Simulation summary

Within optB86b-vdW, a bilayer of GaSe-type In2SSe (S-In-In-Se from the bottom) sliding from AbbA BaaB to AbbA CbbC stacking (stacking written from the bottom layer up, anion sites capitalized) (remark: not checked against measurements) is found to have a lattice constant (fixed at the lone layer's) of 3.945 Å, a change in the electrostatic potential step (vacuum above minus below) of 11.3 mV and a switchable 2D polarization (half the magnitude of the change in the vertical dipole per area) of 0.050 pC/m.
a bilayer of GaSe-type Ga2SSe (Se-Ga-Ga-S from the bottom) on ZrS2 sliding from AbC AbbA to AbC BccB stacking (stacking sequence read from the bottom up, capital letters denote anions, lattice-matched by strain) was studied in rev-vdW-DF2 (remark: not checked against measurements), where its lattice constant equals 3.676 Å, its change in the electrostatic potential step (vacuum above minus below) equals -31.6 mV and its switchable 2D polarization (half the magnitude of the change in the vertical dipole per area) equals 0.140 pC/m.
a bilayer of GaSe-type Ga2SSe (Se-Ga-Ga-S from the bottom) on GaS sliding from AbbA BccB to AbbA CaaC stacking (stacking sequence read from the bottom up, capital letters denote anions, lattice-matched by strain) was studied in rev-vdW-DF2 (remark: not checked against measurements), where its lattice constant equals 3.645 Å, its change in the electrostatic potential step (vacuum above minus below) equals 38.7 mV and its switchable 2D polarization (half the magnitude of the change in the vertical dipole per area) equals 0.171 pC/m.
a bilayer of α-In2Se3-type In2S3, upper layer fourfold side up and lower layer fourfold side down, sliding from AbBcA BaCcB to AbBcA CbAaC stacking (vertical pressure Pz = 8 GPa, site labels in bottom-up order, uppercase anions) was studied in rev-vdW-DF2 (remark: not checked against measurements; a layer's own planes slip at some shifts, so it may keep its form only by symmetry), where its lattice constant (fixed at the lone layer's) equals 3.891 Å, its change in the electrostatic potential step (vacuum above minus below) equals -60.2 mV and its switchable 2D polarization (half the magnitude of the change in the vertical dipole per area) equals 0.267 pC/m.
an antiparallel bilayer of H-WTe2 on PtS2 sliding from AbC AcA to AbC BaB stacking (stacking sequence read from the bottom up, capital letters denote anions, lattice-matched by strain) was studied in r2SCAN+rVV10 (remark: not checked against measurements), where its lattice constant equals 3.534 Å, its biaxial strain of the PtS2 layer equals 0.18 %, its biaxial strain of the H-WTe2 layer equals -0.20 %, its change in the electrostatic potential step (vacuum above minus below) equals -178.2 mV, its switchable 2D polarization (half the magnitude of the change in the vertical dipole per area) equals 0.789 pC/m and its interlayer binding energy (in AbC AcA stacking) equals 21.72 meV/Å².
a CuInP2S6-type monolayer of CuLaP2Se6 (relaxed from a polar start, dipole pointing up) was studied in r2SCAN+rVV10 (remark: another form is lower than the polar one), where its lattice constant equals 6.601 Å.
Within DFT (LDA), an antiparallel bilayer of GaSe-type InS sliding from AbbA BaaB to AbbA CbbC stacking (sites lettered from the bottom, anions in capitals) (remark: not checked against measurements) is found to have a lattice constant (fixed at the lone layer's) of 3.804 Å, a sliding barrier (out of AbbA CbbC stacking) of 20.10 meV per unit cell, a sliding barrier per area (out of AbbA CbbC stacking) of 1.604 meV/Å², a sliding barrier (out of AbbA BaaB stacking) of 19.01 meV per unit cell and a peak interlayer shear stress (out of AbbA CbbC stacking) of 404 MPa.
Within DFT (LDA), a bilayer of H-WSTe (Te-W-S from the bottom) on H-WSTe (S-W-Te from the bottom) sliding from AbA BaB to AbA CbC stacking (stacking written from the bottom layer up, anion sites capitalized) (remark: not checked against measurements) is found to have a lattice constant (fixed at the lone layer's) of 3.300 Å, a sliding barrier (out of AbA BaB stacking) of 67.25 meV per unit cell, a sliding barrier per area (out of AbA BaB stacking) of 7.132 meV/Å², a sliding barrier (out of AbA CbC stacking) of 0.08 meV per unit cell and a peak interlayer shear stress (out of AbA BaB stacking) of 1262 MPa.